Calculated properties

formula	symmetry	method	reflectance (450 nm) [%]	reflectance (550 nm) [%]	reflectance (633 nm) [%]	reflectance (650 nm) [%]
ordered Ba0.5Ca0.5Ga2	Imm2	r²SCAN	63	60	57	57